Compound  Space group  Method  Mean bond length between the Sn site and its 12 nearest neighbours [Å]
PtPdSn  C2/m  DFT-r2SCAN  2.936